DFT results

Q: What does SOGGA give for zinc-blende ZnSe (space group F-43m) (-1.5% uniaxial strain along [001])?
A: The strain energy is 0.797 meV atom⁻¹ and the axial stress under uniaxial loading (tensile positive) is -0.706 GPa.

Q: What does DFT (LDA) give for Ge2As2Te5 (space group P-3m1) ([11-20] axis strained uniaxially by -1.5%)?
A: The strain energy is 1.562 meV atom⁻¹ and the axial stress under uniaxial loading (tensile positive) is -1.267 GPa.